DFT results

According to RPBE ΔSCF on r2SCAN+rVV10 geometries, a Cl atom (bonded to Si, and to Ru of the surface; one of 2 alike) of intact adsorbed Si(nPr)Cl3 on clean Ru(0001) surface (coverage 0.99 × 10¹⁴ cm⁻²) (remark: not checked against measurements; at best metastable, as a reacted form is lower) has a core-level Cl 2p3/2 binding-energy shift (relative to Cl bonded to Si in gaseous Si(nPr)Cl3, after adding the adsorbate-free surface's work function) of -0.87 eV.

According to r2SCAN ΔSCF on r2SCAN+rVV10 geometries, a Cl atom (bonded to Si of the surface) of reacted atomic Cl (bonded to the surface, from which CH3 came loose) on amorphous SiO2 with 4.1 Si-CH3 groups/nm² (coverage 0.69 × 10¹⁴ cm⁻²) (remark: not checked against measurements; one small patch, and a learned potential made the glass; other products may be lower) has an EB(Cl 2p3/2) − EB(Cl 2p3/2, Cl bonded to H in HCl gas) of -2.42 eV, a Cl 2p3/2 BE shift, initial-state part (reference: Cl bonded to H in gas-phase HCl) of -0.62 eV and a screening contribution to the Cl 2p3/2 binding energy shift with respect to Cl bound to H in gaseous HCl of -1.80 eV.